Calculated properties

MS-B86bl run on Mg2CuGaSe4 [I-4] finished: harmonic average of the effective mass of holes over crystal directions = 0.574 mₑ
DFT (PBEsol) run on PdNi [Cmcm], antiferromagnetic order between adjacent (001) planes finished: net magnetization = 0.0 μB/atom
HSEsol run on TiNiAl6 [C2], -0.8% uniaxial strain along [100] finished: near-Fermi-level density of states (DOS, window half-width ≈ 0.4 eV) = 0.287 states/eV per atom, strain-induced change in total energy = 0.469 meV per atom, uniaxial stress (+ tensile, − compressive) = -1.351 GPa
DFT (PBEsol) run on ordered Mg0.2Cd0.4Hg0.4Te [Imm2], +3% equibiaxial strain in (001) finished: atomic volume = 35 Å³/atom